At the optB88-vdW//rev-vdW-DF2 level, the ring-to-chain isomerization of adsorbed C6 on Mo(321) (chain-C6: a chain of bare carbon atoms, ring-C6: a ring of bare carbon atoms) (remark: not checked against measurements) shows a reaction energy for separately adsorbed reactants and products of -1.59 eV.
According to RPBE//rev-vdW-DF2, SiN(C(CH<sub>3</sub>)(NCH<sub>3</sub>))(CH<sub>3</sub>)* → Me-amd* + Si* on Ru(10-11) (Me-amd: N,N'-dimethylacetamidinate) (remark: not checked against measurements) has a reaction energy for separately adsorbed reactants and products of -0.37 eV.